First-principles data

[PET-OMat-S (machine-learned potential)] Ta2V2CrMn in P4mm: ΔH_mix relative to V₄CrMn (P4/mmm) and Ta₄CrMn (P4/mmm) = 29.86 meV/atom
[WC] Ti₂NiAl₃, (101̄0) thin film, slab thickness of about 9 Å, surface indexed in the ordered cell: WF = 3.75 eV
[LDA] Ga₄Al₃P₄As₃ in R3m, No. 160, neutral Al vacancy (V_Al) (site 1 of 3), vs. pure elements, 42 atoms/cell (remark: doubtful: it includes the strain energy of another functional's geometry): defect formation enthalpy ΔHf = 5.12 eV
[optB88-vdW] ZnInNO in Pmc21, (010) surface, 5.8 Å film (remark: doubtful: the cells may differ in a second way, such as a distortion that only some of them made, so their differences needn't come from the stated change): ionization potential = 5.58 eV
[r2SCAN+SOC] NbMo2 in I4/mmm, (001) surface, 9.5 Å film: WF = 3.79 eV
[PBEsol] Ge₂N₂O in Cmc2₁, No. 36: E_form = -0.65 eV/atom
[RS-DDH] Ag₄Br₃I in I4̄2m, No. 121, neutral I vacancy (V_I), supercell size: 32 atoms (remark: doubtful): total spin moment per cell = 1 μB
[PBEsol] Sr₂Pd₃ZnAl₂Ga₂ in I2₁2₁2₁, No. 24: density of states within about 0.4 eV of the Fermi energy = 0.532 states/eV per atom, ΔH_mix relative to Sr₂Pd₃ZnGa₄ (P4̄m2) and Sr₂Pd₃ZnAl₄ (P4̄m2) = -0.049 meV/atom
[WC] Ba₂CaBiO₆ in R3̄, No. 148, neutral O vacancy (V_O), supercell size: 30 atoms: density of states within about 0.4 eV of the Fermi energy = 0.614 states/eV per atom
[MACE-MPA-0 (machine-learned potential)] Rh₄Co₅ in I4/mmm, No. 139: C44 = 146.1 GPa, polycrystalline Poisson's ratio ν (Hill average) = 0.282, polycrystalline P-wave velocity = 5.920 km/s, transverse elastic wave velocity in the polycrystal = 3.260 km/s, Debye temperature from elastic constants = 464.2 K
[r2SCAN] PdNi5 in P-62m, (10-10) surface, 3.8 Å film (remark: doubtful: it includes the strain energy of another functional's geometry): surface energy per unit area = 2.19 J/m2
[OFR2] Ti5Se4 in I4/m, Ni substituting for Ti (12-fold site), 1 in 15: density of states within about 0.4 eV of the Fermi energy = 0.775 states/eV per atom
[r2SCAN+SOC] BaRuIrGe₂ (100) surface in I4̄m2, No. 119, 17.1-Å-thick slab: WF = 3.76 eV
[PBEsol] Sr₄CaZn in P4/mmm, No. 123: bulk modulus = 16 GPa
[SevenNet-0 (machine-learned potential)] Mg₃CdS₄ in P4̄3m, No. 215, Tl incorporated on the Cd sublattice (Tl_Cd), substituted fraction x = 1/8: substitutional energy = 0.99 eV
[PBEsol+DMFT] FeNiZn₂ (110) surface in P4/mmm, No. 123, 3.7-Å-thick slab: highest long-lived on-site d-electron moment in the paramagnetic (PM) phase = 2.232 μB, largest equal-time local magnetic moment of any d shell = 2.518 μB
[PBEsol+DMFT] La₃Mn₂Sb₃O₁₄ in R3̄m, No. 166, Cu incorporated on the Mn sublattice (Cu_Mn) (8-fold site), substituted fraction x = 1/4: highest long-lived on-site d-electron moment in the paramagnetic (PM) phase = 4.851 μB, largest equal-time local magnetic moment of any d shell = 4.867 μB
[LDA] Mg₄Pt₂Ag in R3̄m, No. 166: density of states within about 0.4 eV of the Fermi energy = 0.340 states/eV per atom
[PET-OMat-S (machine-learned potential)] Fe2Co3Ge in P-3m1: frequency of the lowest Γ-point optical mode (negative values denote imaginary frequencies) = 148.8 1/cm
[r2SCAN] Sn₃F₈ in P2₁/c, No. 14: theoretical widest gap in the density of states around EF = 3.794 eV, theoretical ε(lowest unoccupied) − ε(highest occupied) = 3.794 eV
[LDA] K₂MnH₆ in Fm3̄m, No. 225: polycrystalline Poisson's ratio ν (Hill average) = 0.289, polycrystalline P-wave velocity = 4.193 km/s, transverse elastic wave velocity in the polycrystal = 2.285 km/s, Debye temperature from elastic constants = 319.7 K
[r2SCAN] NiAl₂O₄ in I4₁/amd, No. 141, C incorporated on the Ni sublattice (C_Ni), substituted fraction x = 1/4 (remark: doubtful: it includes the strain energy of another functional's geometry): substitutional energy = 3.45 eV
[TM] In₅Sb₃S₃ in Pmm2, No. 25 (remark: doubtful: it includes the strain energy of another functional's geometry): E_form = -0.21 eV/atom
[PET-OMat-S (machine-learned potential)] Mg₂Pd₃Zn₄ (010) surface in C2/m, No. 12, 3.9-Å-thick slab: surface energy per unit area = 0.94 J/m2
[r2SCAN+rVV10] Ca₂Fe₂Ge₂N in C2/m, No. 12, C incorporated on the N sublattice (C_N), substituted fraction x = 1/4 (remark: doubtful: it includes the strain energy of another functional's geometry): substitutional energy = 1.36 eV
[HISS] Ag₂Cu₅Al₅ in P3m1, No. 156, neutral Ag vacancy (V_Ag) (next to 9 Ag and 3 Al), supercell size: 48 atoms: density of states within about 0.4 eV of the Fermi energy = 0.241 states/eV per atom
[PBEsol] KRb₂Ag₃O₆ in P2/m, No. 10 (remark: doubtful): static dielectric constant = 9.3
[PBEsol] WRuO₄ in Cmmm, No. 65: density of states within about 0.2 eV of the Fermi energy = 0.457 states/eV per atom
[optPBE-vdW] Zr6CuTe2 in P-62m, (10-10) surface, 13.1 Å film (remark: doubtful: it includes the strain energy of another functional's geometry): surface energy per unit area = 1.33 J/m2
[r2SCAN+SOC] Li₂SrAsH (100) surface in Cmcm, No. 63, 8.4-Å-thick slab: CBM depth below vacuum = 2.04 eV
[HSE06] Zr4CuP in P4/mcc, neutral Cu vacancy, 24-atom cell: density of states within about 0.4 eV of the Fermi energy = 0.668 states/eV per atom
[r2SCAN+D3(BJ)] As₂SSe₂ in R3̄m, No. 166, nanosheet, 3-layer stack: theoretical lowest direct band-gap energy E_dir = 0.792 eV